Simulation summary

According to DFT (r2SCAN), As1 N1 Ru1 Th1 in #129 has a field gradient Vzz (N) of 0.59 ×10²¹ V/m², a field gradient's asymmetry (N) of 0.00, a quadrupole coupling size (N) of 0.293 MHz and a highest NQR line (N) of 0.220 MHz.